First-principles data

r²SCAN+rVV10 with HSE06 band edges gives F-43m SiC(110) on F-43m ScNiBi(110) a valence offset (film less substrate) of -1.84 eV and a conduction offset (film less substrate) of 0.177 eV.